Simulation summary

When O-vacancy defect in a-In-Ga-Zn-O of metal composition In:Ga:Zn = 1:3:6 (atomic) (structure 5, 154 atoms per cell, E$_{F}$ = E$_{C}$, μ = ½E(O$_{2}$)) is calculated with DD-PBE0 (remark: a learned potential made the glass; not checked against measurements), the formation energy of the most stable site plus percolation barrier for migration, charge +2 is 5.07 eV.
We ran HISS on H_i defect in amorphous In-Ga-Zn oxide, cation ratio In:Ga:Zn = 2:3:1 (structure 8, 174 atoms per cell, E$_{F}$ = E$_{C}$, μ = ½E(H$_{2}$)) (remark: a learned potential made the glass; the activation energy is too high, to judge by measurements) and found that its formation energy of the most stable site plus percolation barrier for migration, charge +1 is 0.88 eV.
When oxygen vacancy in amorphous mixed In–Ga oxide, metal ratio In:Ga = 3:1 (structure 1, 180 atoms per cell, E$_{F}$ = E$_{C}$, μ = ½E(O$_{2}$)) is calculated with r2SCAN (remark: a learned potential made the glass; not checked against measurements), the formation energy of the most stable site plus percolation barrier for migration, charge +2 is 2.67 eV.
We ran DD-PBE0 on oxygen vacancy point defect in non-crystalline In$_{2}$O$_{3}$ (structure 7, 180 atoms per cell, E$_{F}$ = E$_{C}$, μ = ½E(O$_{2}$)) (remark: a learned potential made the glass; not checked against measurements; corrected for the glass's own relaxation) and found that its formation energy of the most stable site plus percolation barrier for migration, charge +2 is 3.20 eV.
We ran HISS on interstitial H in amorphous Ga-Zn oxide (Ga:Zn = 1:1) (162-atom sample no. 2, Fermi level at the conduction band minimum, against ½H2) (remark: a learned potential made the glass; the activation energy is too high, to judge by measurements) and found that its formation energy of the most stable site plus percolation barrier for migration, charge +1 is 1.27 eV.
When oxygen vacancy point defect in non-crystalline InGaZnO$_{4}$ (structure 5, 168 atoms per cell, E$_{F}$ = E$_{C}$, μ = ½E(O$_{2}$)) is calculated with HISS (remark: a learned potential made the glass; not checked against measurements; corrected for the glass's own relaxation), the formation energy of the most stable site plus percolation barrier for migration, charge +2 is 4.57 eV.
We ran HISS on oxygen vacancy in amorphous mixed In–Ga oxide, metal ratio In:Ga = 1:2 (structure 2, 180 atoms per cell, E$_{F}$ = E$_{C}$, μ = ½E(O$_{2}$)) (remark: a learned potential made the glass; not checked against measurements; corrected for the glass's own relaxation) and found that its formation energy of the most stable site plus percolation barrier for migration, charge +2 is 5.27 eV.
We ran r2SCAN on an O vacancy in amorphous Ga2O3 (mean over samples, Fermi level at the conduction band minimum, against ½O2) (remark: a learned potential made the glass; not checked against measurements) and found that its formation energy of the most stable site plus percolation barrier for migration, charge +2 is 4.89 eV.